Crystal & Symmetry & System & Theory & Result \\
\hline
Mg4SnGeO8 & F-43m & - & r2SCAN+D3(BJ)-ATM & volume 11 Å3/atom \\
Cr6PdPtN2 & Fm-3m & +2.25% shear strain between [001] and [110] & r²SCAN & wavenumber of the lowest-lying optical phonon at the Brillouin zone centre (negative if imaginary) 107.8 cm⁻¹ \\